compound & space group & functional & result \\
\hline
Y2Au3GaAl4 & P-4m2 & DFT (r2SCAN) & C11 166 GPa; C12 57.7 GPa; C13 91.5 GPa; C33 152 GPa; C44 38.6 GPa; C66 40.5 GPa \\
RbPb2MoF8 & P2/m & r2SCAN+U shifted to the HSE06 gap & static refractive index n(0) 1.73; high-frequency relative permittivity 3.00; index of refraction n for 589 nm light 1.77; Δn(λ → ∞) 0.043; birefringence Δn at 589 nm 0.045; Abbe's number 29 \\